Calculated properties

Calculations on Sn substituting for Mg in MgTiGa2 (P4/mmm) (1 in 8) with r2SCAN yield a ΔE_sub of 0.98 eV.